First-principles data

Formula, Space group, System, Theory, Remark, Result
Si(CH3)3 adsorbed on Al/Cu-terminated η2-CuAl(001) (axes b < c < a), -, -, rev-vdW-DF2, this method missed its lab check, "formation energy (against CH4(g), SiH4(g) and H2(g)) 0.15 eV"
Ta, Im-3m, "randomly distributed substitutional Re on Ta sites, 12.0 for every 100 atomic sites of the perfect crystal", PBEsol, -, density 17.7 g/cm³; volume change from the perfect crystal with as many sites (uncertain by 0.5 points or more) -2.7 %
additional Br atom in a-Ru50Ta50, -, "in one cell, at the highest saddle of the easiest endless path, with nearby atoms Ru 2.43, Ta 2.49, Ta 2.50, Ru 2.53, Ta 2.62, Ru 2.70, Ru 2.76 Å away, without zero-point energy", r²SCAN, "not checked against measurements; a most stable site has a host atom moved to another place, and a lower one may have been missed; for H in metallic glasses such barriers are mostly above the measured ones; a learned potential made the glass", activation energy of diffusion 2.32 eV
alpha-quartz SiO2, P3221, "Ga on Si's site next to Ge on Si's site, charge 0, spin 1/2, about C1 symmetry, nucleus: Si with 4 O at 1.60 to 1.62 Å, 3.62 Å from the atom with the most spin", r2SCAN on HSE06 geometries, "HSE06, which gave the structure, may spread the hole too far; the isotropic part lacks core polarization", isotropic ²⁹Si hyperfine coupling a 1.84 MHz; axial ²⁹Si hyperfine coupling b (A∥ = a + 2b) -0.30 MHz
Cu substituting for Ni at the (101) twin boundary in MnP-type NiSi, -, 0.99 solute atoms per nm², r²SCAN, a lower structure may exist, "shortest Cu-Si distance 2.31 Å; shortest Cu-Ni distance 2.54 Å; Bader charge of the Cu solute -0.05 e; expansion normal to the boundary, relative to the clean one 0.05 Å"
AlAs, F-43m, "As recoil, primary knock-on atom with 4 bonds to Al, given 32.6 eV of kinetic energy roughly 3° from [110], 33° from head-on with a bonded neighbor, aimed 0.2 Å wide of the As atom 4.0 Å ahead, one 144-atom simulation at 0 K", r2SCAN molecular dynamics, -, distance of the struck atom from its site (at 59.97 fs) 3.11 Å; distance of the struck atom from its site (at 89.89 fs) 3.65 Å; distance of the struck atom from its site (at 134.5 fs) 4.36 Å; distance of the struck atom from its site (at 202.79 fs) 5.03 Å; distance of the struck atom from its site (at 302.63 fs) 4.45 Å; distance of the struck atom from its site (at 452.71 fs) 3.29 Å
a-In–Ga–Zn–O with cation ratio In:Ga:Zn = 1:3:6, -, "O atom (neighbours Ga at 1.92 Å (which has 4 O), Ga at 2.00 Å (4 O), Zn at 2.06 Å (4 O), Zn at 2.26 Å (4 O); 2.39 Å from the defect) at an O vacancy (charge +2; the missing O was bonded to 1 Ga and 3 Zn; nearest metals Ga at 2.0 Å, Zn at 2.1 Å, Zn at 2.7 Å, Zn at 2.8 Å and Ga at 3.4 Å)", HSE06 ΔSCF on r2SCAN geometries, "not checked against measurements; a learned potential made the glass; without the cell's charged background, about 0.2 eV higher per unit of positive charge", core-level O 1s binding-energy shift (relative to its element's mean in the defect-free film) 1.20 eV
Ga7AlAs8, F-43m, "vanadium substitutional on Al, alloy with ordered site occupancies, growth conditions best suited to forming the defect, μ_V − μ_V(elemental) = -0.57 eV, μ_Al − μ_Al(elemental) = -0.49 eV", r2SCAN with HSE06 band edges, not checked against measurements, formation energy with Fermi level at valence band top (charge +2) 1.74 eV; formation energy with Fermi level at valence band top (charge 0) 1.17 eV; formation energy with Fermi level at valence band top (charge -1) 2.58 eV; formation energy with Fermi level in mid gap 1.17 eV
the gas-phase dissociation Nb(iPr)F4 → Nb(iPr)F3 + F, -, -, PBE0-D3(BJ)//ωB97X-D3(BJ), not checked against measurements, bond dissociation energy at 0 K 5.26 eV
short-circuited TiN(111)/Pca2_1-Hf0.5Zr0.5O2(001)/TiN(111) heterostructure with each electrode terminated by its Ti plane, -, "8 cation planes thick, ordered alloy, rock-salt TiN strained to fit the film, abrupt single-domain model, polarization counted from cubic fluorite, with 1/2 O removed and 1/2 N added for each outermost cation at its top interface, polarized away from the top interface", RPBE on r2SCAN+rVV10 geometries, not checked against measurements; the film became distorted at an interface, out-of-plane electric field in the film (negative if it opposes the polarization) -3.8 MV/cm
"NaCl-type ZnO with Ge on 2.08% of cation sites, compensated by 2.08% cation-site vacancies", -, "relaxed lattice parameters and positions (zero stress), one Zn46GeO48 SQS, no configurational averaging", r2SCAN+rVV10, -, mean Bader charge of Zn 1.34 e; mean Bader charge of Ge 2.48 e; mean Bader charge of O -1.33 e
H diffusion toward the bulk at the Ti(0001) surface, -, "H at 1.9 at./nm², from its strongest binding site on the surface to its strongest within 2.15 Å below it, uncorrected for tunneling", RPBE + harmonic transition-state theory on rescaled rev-vdW-DF2 geometries and vibrations, "the same calculation in rev-vdW-DF2 missed its lab check; magnetic, but relaxed without spin", log10 of the rate constant in s⁻¹ (200 °C) 2.2; log10 of the rate constant in s⁻¹ (300 °C) 4.1; log10 of the rate constant in s⁻¹ (400 °C) 5.5
monoclinic HfO2, -, "In substitutional on Hf neighboring a Ti substitutional on Hf, charge 0, spin 1/2, about C1 symmetry, nucleus: O with 3 Hf at 2.04 to 2.15 Å, 2.67 Å from the atom with the most spin", HSE06, "a lower, rearranged state exists", isotropic ¹⁷O hyperfine coupling a -9.61 MHz; axial ¹⁷O hyperfine coupling b (A∥ = a + 2b) -8.53 MHz; quadrupole coupling eQVzz/h of ¹⁷O 0.87 MHz; field-gradient asymmetry η 0.78; net spin on the atom (in its Voronoi cell) 0.048 electrons; net s spin on the atom (in its PAW sphere) 0.002 electrons
N vacancy decorated with 2 F atoms in the interfacial region of Al2O3 on GaN(0001), -, "N-face GaN(000-1)/Al2O3, interface no. 2, 0.9 Å on the GaN side", HSE06, one site in one model; includes a wider rearrangement of the stack; its depth differs with its charge; not checked against measurements, "passivation reaction energy (negative if exothermic) exchanging atoms with F2 molecules (Fermi level at mid-gap of GaN) -7.21 eV; passivation reaction energy (negative if exothermic) from 2 HF, releasing H2 (Fermi level at mid-gap of GaN) -1.40 eV"
tetragonal SrTiO3, -, "vanadium substitutional on Ti, μ_tot(q = +1) = 0 μB, μ_tot(q = 0) = 1 μB", HISS, depends on the cell's size; may include a distortion of the host itself; this method missed its lab check, transition level above valence band (+1/0) 1.91 eV; transition level below conduction band (+1/0) 2.15 eV
amorphous ternary oxide containing indium and zinc in a mole ratio of 1 to 3, -, "O atom (neighbours Zn at 1.91 Å (which has 3 O), Zn at 1.98 Å (4 O), Zn at 2.10 Å (4 O), In at 2.36 Å (5 O); 2.61 Å from the defect) at an O vacancy (charge 0; the missing O was bonded to 2 In and 2 Zn; nearest metals Zn at 1.8 Å, In at 2.2 Å, In at 2.2 Å, Zn at 2.4 Å and Zn at 3.1 Å)", r²SCAN, such values missed their lab check; a learned potential made the glass; it may ionize in a larger cell, quadrupole coupling C_Q of ¹⁷O -2.07 MHz; field-gradient asymmetry η 0.57
β-Si3N4(0001) slab covered with 6.0 F/nm² and 6.0 NH/nm², -, "etch step (*N)SiF3 + HF(g) + HF(g) → *NH + HF(g) + SiF4(g) (HF breaking the last Si-N back bond, with a second HF as the proton's relay; once the site has reacted with 2 HF), cell area 1.50 nm²", transition-state theory on HSE06-D3(BJ)//r2SCAN+rVV10 with a CCSD(T) cluster correction, r2SCAN+rVV10 missed its lab check on barriers, "log10 of the rate constant of crossing the barrier in s⁻¹ (from the adsorbed state, 25 °C) -13.6; log10 of the rate constant of crossing the barrier in s⁻¹ (from the adsorbed state, 250 °C) -3.2; log10 of the rate constant of crossing the barrier in s⁻¹ (from the adsorbed state, 600 °C) 2.2"
amorphous ternary oxide containing indium and zinc in a mole ratio of 1 to 2, -, "O atom (bonded to 2 In and 1 Zn; 2.80 Å from the defect) at interstitial H (charge -1; as H on metal; nearest metals Zn at 1.6 Å, Zn at 1.7 Å, In at 2.8 Å, Zn at 2.8 Å and Zn at 3.3 Å)", LAK on r2SCAN geometries, such values missed their lab check; a learned potential made the glass; usually not the lowest form at this charge, quadrupole coupling C_Q of ¹⁷O 4.92 MHz
HfZrO4, Pc, "Mg substitutional on Hf neighboring the O vacancy, polar orthorhombic phase, Hf and Zr in alternate (001) planes, charge -1, spin 1/2, on the O site with 2 Hf and 1 Zr at a mean 2.11 Å, about C1 symmetry, nucleus: O with 2 Hf at 2.09 to 2.33 Å and 2 Zr at 2.16 to 2.23 Å, 2.23 Å from the atom with the most spin", r2SCAN on HSE06 geometries, -, quadrupole coupling eQVzz/h of ¹⁷O -1.13 MHz; net spin on the atom (in its Voronoi cell) 0.070 electrons
BAs (F-43m) with 3.12% of the As atoms replaced by C (1.1×10²¹ cm⁻³), -, "periodic charge-neutral doping, pristine r2SCAN lattice constants, SOC not included", LAK on r2SCAN geometries, the same calculation in HSE06 missed its lab check, optical effective mass of the holes 0.362 m_e; unscreened plasma energy 2.08 eV
W5Si3, I4/mcm, "O at a vacancy of W near W on Si's site, replacing one 8h Si atom", r²SCAN, -, relaxation volume (192-site supercell) 1.9 Å³; distance from the defect atom to the nearest W atom 2.00 Å; Bader charge of the O defect atom -1.20 e
amorphous ternary oxide containing indium and gallium in a mole ratio of 2 to 1, -, "O atom (bonded to 3 In and 1 Ga at 1.90 to 2.26 Å), undefected host, quenched structure no. 4", r2SCAN with semicore states, such values missed their lab check; a learned potential made the glass, quadrupole coupling C_Q of ¹⁷O -3.18 MHz
wurtzite AlN, P63mc, "Os on Al's site, charge +2, spin 1/2, about Cs symmetry, nucleus: Al with 4 N at 1.86 to 1.95 Å, 3.24 Å from the atom with the most spin, mean of 2 alike", DD-PBE0 on HSE06 geometries, the isotropic part lacks core polarization, isotropic ²⁷Al hyperfine coupling a 9.34 MHz; axial ²⁷Al hyperfine coupling b (A∥ = a + 2b) 1.32 MHz
HF adsorbed on Co/Si-terminated CoSi2(110), -, -, detailed balance with unit sticking on rev-vdW-DF2, this method missed its lab check on binding energies, log10 of the desorption rate constant in s⁻¹ (200 °C) 11.7; log10 of the desorption rate constant in s⁻¹ (300 °C) 12.0; log10 of the desorption rate constant in s⁻¹ (400 °C) 12.2
CuInP2S6-type CuGaP2Se6 monolayer, -, "with no polar displacement, on its own relaxed lattice", LDA, not checked against measurements, energy relative to the polar form -14.33 meV per 10-atom cell
a-HfAl2O5, -, "reaction Hf-O + NH3 → Hf-NH2 + H-O of one molecule with one Hf-O bond, cleavage of one 1.95 Å bond chosen for a low-lying transition state, between an attacked Hf bonded to 6 O and a leaving O bonded to 1 Al and 1 Hf with a bond angle of 161°", r2SCAN+rVV10, "barely checked against measurements; a learned potential made the glass; other bonds change too; probably about 0.2 eV too low, to judge by coupled cluster on molecules; the search is unsure in glasses with a metal; the attacked bond doesn't fully break; includes a lasting rearrangement of the glass", transition-state energy (relative to the free gas and the empty glass) 0.77 eV
gaseous TiCl3(dmp), -, name: trichloro(3-dimethylaminopropyl)titanium, G0W0@ωB97X-D3(BJ)//ωB97X-D3(BJ), not checked against measurements, "binding energy of occupied level 1 (counted from the highest, with levels of like energy grouped) 9.7 eV; binding energy of occupied level 2 (counted from the highest, with levels of like energy grouped) 10.5 eV; binding energy of occupied level 3 (counted from the highest, with levels of like energy grouped) 10.6 eV; binding energy of occupied level 4 (counted from the highest, with levels of like energy grouped) 11.0 eV; binding energy of occupied level 5 (counted from the highest, with levels of like energy grouped) 11.3 eV; binding energy of occupied level 6 (counted from the highest, with levels of like energy grouped) 11.7 eV"
amorphous GeO2, -, one H2O molecule, transition-state theory on r2SCAN on r2SCAN+rVV10 geometries, "not checked against measurements; a learned potential made the glass; may hold only below about 10^-1 Pa; uncertain by an order of magnitude or more; a real film may be far more permeable; in some cells what the saddle joins is unconfirmed, or one of the path's saddles is unconfirmed, so the barrier may be too low, or a lower path may be missing, or the gas only turns or shifts at the saddle", "log10 of the permeability in mol/(m s Pa) (dilute gas, 25 °C, median over 5 cells) -17.3"
orthorhombic Sb2Se3, Pnma, "F on Se's site, on the 4c site with 3 Sb neighbours at a mean 2.87 Å", r2SCAN+rVV10, -, "distance from the F atom to its nearest neighbour, Sb (charge +1) 2.02 Å; displacement of the F atom from the lattice site (charge +1) 0.69 Å; distance from the F atom to its nearest neighbour, Sb (charge -1) 2.00 Å; displacement of the F atom from the lattice site (charge -1) 1.16 Å"
a single Os adatom on monolayer 1T-ZrS2, -, -, transition-state theory on r2SCAN+rVV10, "this method missed its lab check on barriers; a lower route may have been missed; assumes that the spin changes freely along the path; the prefactor is assumed, and may be tenfold off", rate per path of hopping in the easiest direction (25 °C) 0.0080 s⁻¹; rate per path of hopping in the easiest direction (100 °C) 9.8 s⁻¹; rate per path of hopping in the easiest direction (250 °C) 36000 s⁻¹; rate per path of hopping in the easiest direction (400 °C) 3.6e+06 s⁻¹
GaN(10-10) passivated with one NH2 group per top-layer Ga and one H atom per top-layer N, -, "reaction N-H* + SiH3(NiPr2) → N-SiH3* + HNiPr2 (first ligand exchange), cell area 0.99 nm²", HSE06-D3(BJ)//r2SCAN+rVV10, not checked against measurements, "adsorption energy before reaction (negative if bound) -0.69 eV; reaction energy (from the separated reactants to the separated products) -0.27 eV; reaction energy (from the separated reactants to the separated products, at the best site found) -0.42 eV; reaction energy (from the separated reactants to the adsorbed products, before desorption) -0.59 eV; desorption energy of the gaseous product 0.32 eV"
CdS, P63mc, "WZ, [10-10] tension, other σ_ij = 0", r²SCAN, -, "transverse strain (perpendicular to the load and to [-12-10], at 15% tensile strain) -5.6 %; transverse strain (perpendicular to the load and to [-12-10], at 17.5% tensile strain) -7.1 %; transverse strain (perpendicular to the load and to [-12-10], at 19.4% tensile strain) -8.7 %; transverse strain (perpendicular to the load and to [-12-10], at 20% tensile strain) -9.4 %; transverse strain (perpendicular to the load and to [-12-10], at 20.3% tensile strain) -9.8 %"